## individual Ag atom on the (110) surface of Cu
r²SCAN+rVV10 results
shortest distance to an Cu atom at the transition state of the lowest-barrier hop: 2.45 Å
saddle-point height over the outermost atom of the clean surface, lowest-energy hopping path: 1.39 Å
net Bader charge at the saddle point of the lowest-energy hopping path: -0.02 e
magnitude of the adatom's Hirshfeld spin moment at the transition state of the lowest-barrier hop: 0.00 μ_B